First-principles data

Crystal  Case  Theory  Remark  Result
m-Hf<sub>0.5</sub>Zr<sub>0.5</sub>O<sub>2</sub> (-101) slab in vacuum (P21/c, 8 cation layers)  cations ordered in alternating Hf and Zr planes, 1 NH<sub>3</sub> per surface, in-plane cell area 35 Å²  r2SCAN+rVV10  not checked against measurements  specific surface energy (mean of both faces, relative to the crystal and free NH3 at 0 K) 1.18 J m-2; E<sub>rel</sub> w.r.t. monoclinic P21/c bulk and NH<sub>3</sub>(g) at 0 K 322.0 meV per cation; total-energy change on adsorption per NH<sub>3</sub> added to the pristine slab (negative if stabilizing) -1.199 eV
a free-standing (001) film of 6 cation layers cut from polar orthorhombic (Pca21) HfO2  polar axis c, with 1 × (OH⁻ added on the positive face and H⁺ added on the negative face) per 26 Å² cell  PBEsol on r2SCAN+rVV10 geometries  not checked against measurements  specific surface energy (mean of both faces, relative to the crystal and free H2O at 0 K) 1.26 J m-2; E<sub>rel</sub> w.r.t. monoclinic P21/c bulk and H<sub>2</sub>O(g) at 0 K 404.6 meV per cation; polymorph energy of the bulk from which the slab was cut, measured from the monoclinic (P21/c) bulk 60.0 meV per cation
a free-standing (100) film of 6 cation layers cut from antipolar orthorhombic (Pbca) ZrO2  indexed on a 10.1 × 5.3 × 5.1 Å cell, with 4 H2O taken up on each face per 27 Å² cell  r2SCAN on r2SCAN+rVV10 geometries  the same calculation in r2SCAN+rVV10 missed its lab check  specific surface energy (mean of both faces, relative to the crystal and free H2O at 0 K) -0.89 J m-2; total-energy change on adsorption per H<sub>2</sub>O added to the pristine slab (negative if stabilizing) -1.158 eV